DFT results

Task: estimate the PET-OMAD-S (machine-learned potential) result for TaNb2B2 [P4/mbm] (+4.5% biaxial strain in the (001) plane, other dimensions held).
Answer: strain energy 78.84 meV/atom and mean in-plane stress σ∥ (positive = tensile) 20.45 GPa

Q: What does PET-OMat-S (machine-learned potential) give for 3C-carborundum (+2% equibiaxial strain in (001))?
A: The strain energy is 10.58 meV/atom and the mean in-plane stress σ∥ (positive = tensile) is 7.860 GPa.

Q: What does MACE-MPA-0 (machine-learned potential) give for Na₂H₄NiSe₂O₁₀ [P1̄, No. 2] (-1% equibiaxial strain in (100))?
A: The strain energy is 0.584 meV/atom and the mean in-plane stress σ∥ (positive = tensile) is -0.833 GPa.

Task: estimate the MACE-MPA-0+D3(BJ) (machine-learned potential) result for HfZrTiSiO₈ [P2, No. 3] (+1% equibiaxial strain in (100)).
Answer: strain energy 1.711 meV/atom and mean in-plane stress σ∥ (positive = tensile) 2.272 GPa

Task: estimate the MACE-MPA-0 (machine-learned potential) result for ordered Al₀.₆₂₅In₀.₁₂₅Ga₀.₂₅Sb₀.₂₅As₀.₇₅ [Pm, No. 6] (uniaxial strain ∥ [010]: -1%).
Answer: strain energy 0.602 meV/atom and uniaxial stress (+ tensile, − compressive) -0.760 GPa

Q: What does MACE-MPA-0 (machine-learned potential) give for ordered Zr₀.₁₂₅Ti₀.₈₇₅N [P2/m, No. 10] (uniaxial strain ∥ [001]: +1.2%)?
A: The strain energy is 1.406 meV/atom and the uniaxial stress (+ tensile, − compressive) is 3.783 GPa.

Q: What does PBE give for Zr3N2O3 [Cmcm] (+1.2% biaxial strain in the (001) plane)?
A: The strain energy is 4.247 meV/atom and the mean in-plane stress σ∥ (positive = tensile) is 4.061 GPa.

Task: estimate the MACE-MPA-0 (machine-learned potential) result for 10H-zinc monosulfide [P6₃mc, No. 186] (+0.8% equibiaxial strain in (0001)).
Answer: strain energy 1.194 meV/atom and mean in-plane stress σ∥ (positive = tensile) 1.162 GPa

Q: What does PBE give for zinc-blende Si₀.₅Ge₀.₅ [F4̄3m, No. 216] (+1.5% equibiaxial strain in (001))?
A: The strain energy is 4.339 meV/atom and the mean in-plane stress σ∥ (positive = tensile) is 2.057 GPa.

Q: What does Buckingham (force field) give for titanium(IV) oxide [Pnma, No. 62] (-4.5% equibiaxial strain in (001)) (remark: doubtful: it relaxed to a cell whose proportions differ from the given one's by over 8%)?
A: The strain energy is 10.08 meV/atom and the mean in-plane stress σ∥ (positive = tensile) is -2.137 GPa.

Task: estimate the GFN1-xTB (tight binding) result for SnCSi₆ [P4̄2m, No. 111] (uniaxial strain ∥ [001]: +1.5%).
Answer: strain energy 1.108 meV/atom and uniaxial stress (+ tensile, − compressive) 1.153 GPa

Q: What does PBEsol give for ordered Al₀.₂Sc₀.₈N [I4/m, No. 87] (uniaxial strain ∥ [001]: +0.75%)?
A: The strain energy is 0.601 meV/atom and the uniaxial stress (+ tensile, − compressive) is 2.563 GPa.

Task: estimate the PW91 result for B1 sodium iodide (+1.6% equibiaxial strain in (110)).
Answer: strain energy 1.457 meV/atom and mean in-plane stress σ∥ (positive = tensile) 0.422 GPa

Q: What does PBE+D3(BJ) give for TiMoSe₄ [P6̄m2, No. 187] (uniaxial strain ∥ [0001]: -1%)?
A: The strain energy is 0.538 meV/atom and the uniaxial stress (+ tensile, − compressive) is -0.636 GPa.

Q: What does PET-OMat-S (machine-learned potential) give for Cd6S3SeTe2 [P3m1] (+2% biaxial strain in the (11-20) plane)?
A: The strain energy is 4.933 meV/atom and the mean in-plane stress σ∥ (positive = tensile) is 1.336 GPa.

Task: estimate the PET-OMat-S (machine-learned potential) result for ordered GeS₀.₂Se₀.₂Te₀.₆ [Cm, No. 8] (uniaxial strain ∥ [010]: +2%).
Answer: strain energy 1.496 meV/atom and uniaxial stress (+ tensile, − compressive) 0.953 GPa